DFT results

HSE06 ΔSCF predicts that a Hf atom (bonded to 5 O at 1.93 to 2.28 Å; 2.0 Å from the defect's centre; 1.2 Å into the monoclinic HfO2 from the interface) at an O vacancy (charge 0; 2.5 Å into the monoclinic HfO2 from the interface) in a stack of monoclinic HfO2(001) on amorphous SiO2 (remark: atoms' shifts narrowly missed their lab check; one small model of the interface; the frozen core made Hf's shifts 21% too large in test molecules) has a core-level Hf 4f binding-energy shift (relative to the same atom without the defect) of -0.68 eV.